Simulation summary

Formula	Space group	System	Theory	Remark	Result
TaICl6	C2	-	rev-vdW-DF2	-	ΔH<sub>f</sub> -1.18 eV atom⁻¹
TlInCl<sub>2</sub> (thallium indium chloride)	Fm-3m, #225	-	r2SCAN+rVV10	-	density ρ 5.98 g/cc; energy above the convex hull of competing phases 50 meV per atom; cohesive energy per atom 2.99 eV atom⁻¹
gallium oxide hydroxide	R3m, #160	-	a switching path (energies and Berry phases in r2SCAN+D4)	-	intrinsic coercive electric field E<sub>c</sub> 8.7 MV/cm
Sr<sub>7</sub>Tl<sub>6</sub>I<sub>2</sub> (strontium thallium iodide)	I4/mmm, #139	wavelength: 633, thickness: 10	r2SCAN+rVV10	-	minimum principal-axis plasma energy ħω_p,min 0.71 eV; reflectance R at λ = 633 nm 61 %; −Re(ε)/Im(ε) at a wavelength of 633 nm 0.83; perceptual lightness L* 76; color coordinate a* 9; color coordinate b* 3
SrCdHfSnO<sub>6</sub>	R3, #146	-	DFT-HSE06	-	calculated min. direct gap 4.09 eV; density ρ 7.57 g/cc; energy above the convex hull of competing phases 44 meV per atom
Tl<sub>2</sub>CdHfSe<sub>4</sub> (thallium cadmium hafnium selenide)	C2/c, #15	-	r2SCAN+rVV10, averaged at 300 K	-	direction-averaged hole mass 0.26 m0
BaZn<sub>2</sub>N<sub>2</sub> (barium zinc nitride)	P-3m1, #164	-	DFT-r2SCAN	-	K<sub>0</sub> 109 GPa
Li<sub>4</sub>SrP<sub>2</sub> (lithium strontium phosphide)	R-3m, #166	-	r2SCAN+rVV10 with independent particles and r2SCAN+rVV10's gap, where absorption reaches 1 per μm	by direct transitions alone, 1.10 eV above the indirect gap	photon energy at α = 1 × 10⁴ cm⁻¹ 2.45 eV